Calculated properties

RhIrZn2 (Cm) by DFT (r2SCAN) -> reflectance (450 nm) 62 %, reflectance (550 nm) 61 %, reflectance (633 nm) 59 %, reflectance (650 nm) 59 %
TiNiRh4Zn2 (No. 123) by DFT (r2SCAN) -> reflectance (450 nm) 59 %, reflectance (550 nm) 60 %, reflectance (633 nm) 58 %, reflectance (650 nm) 58 %
Ta3V8W (No. 156) by DFT (r2SCAN) -> reflectance (450 nm) 63 %, reflectance (550 nm) 63 %, reflectance (633 nm) 61 %, reflectance (650 nm) 61 %
BaMg2Si (No. 129) by DFT (r2SCAN) -> reflectance (450 nm) 52 %, reflectance (550 nm) 52 %, reflectance (633 nm) 48 %, reflectance (650 nm) 47 %
BaPd5Ga2 (No. 71) by DFT (r2SCAN) -> reflectance (450 nm) 58 %, reflectance (550 nm) 55 %, reflectance (633 nm) 58 %, reflectance (650 nm) 58 %
Sr2Au4Zn3Si (P-4m2) by DFT (r2SCAN) -> reflectance (450 nm) 69 %, reflectance (550 nm) 70 %, reflectance (633 nm) 67 %, reflectance (650 nm) 67 %
La2Ir5Ge3 (No. 72) by DFT (r2SCAN) -> reflectance (450 nm) 45 %, reflectance (550 nm) 49 %, reflectance (633 nm) 55 %, reflectance (650 nm) 55 %
Y3RhIr2InSn2 (No. 38) by DFT (r2SCAN) -> reflectance (450 nm) 49 %, reflectance (550 nm) 47 %, reflectance (633 nm) 42 %, reflectance (650 nm) 41 %
ScPtIn2 (No. 63) by DFT (r2SCAN) -> reflectance (450 nm) 52 %, reflectance (550 nm) 52 %, reflectance (633 nm) 54 %, reflectance (650 nm) 55 %
ScNi2Pd (No. 123) by DFT (r2SCAN) -> reflectance (450 nm) 60 %, reflectance (550 nm) 60 %, reflectance (633 nm) 61 %, reflectance (650 nm) 61 %
TaVMoFe (No. 216) by DFT (r2SCAN) -> reflectance (450 nm) 58 %, reflectance (550 nm) 57 %, reflectance (633 nm) 60 %, reflectance (650 nm) 61 %
ordered Zr2Te2.5Se0.5 (No. 12) by r2SCAN+rVV10 -> reflectance (450 nm) 30 %, reflectance (550 nm) 48 %, reflectance (633 nm) 52 %, reflectance (650 nm) 54 %
CaCu10Ag (Pmmm) by DFT (r2SCAN) -> reflectance (450 nm) 57 %, reflectance (550 nm) 64 %, reflectance (633 nm) 67 %, reflectance (650 nm) 67 %
Gd2AlGe2 (No. 15) by DFT (r2SCAN) -> reflectance (450 nm) 51 %, reflectance (550 nm) 48 %, reflectance (633 nm) 49 %, reflectance (650 nm) 49 %
NaPt3B (No. 191) by DFT (r2SCAN) -> reflectance (450 nm) 59 %, reflectance (550 nm) 59 %, reflectance (633 nm) 63 %, reflectance (650 nm) 64 %
YScPdAu (No. 38) by DFT (r2SCAN) -> reflectance (450 nm) 43 %, reflectance (550 nm) 53 %, reflectance (633 nm) 54 %, reflectance (650 nm) 54 %